Calculated properties

We ran DFT-LDA on orthorhombic PbNb₆O₁₆ (lead niobium oxide) (No. 38) (remark: doubtful: it includes the strain energy of another functional's geometry) and found that its formation energy per atom is -2.8 eV/atom.

When KLaTi2O6 (Amm2) is calculated with MACE-MPA-0 (machine-learned potential), the formation energy per atom is -3.2 eV/atom.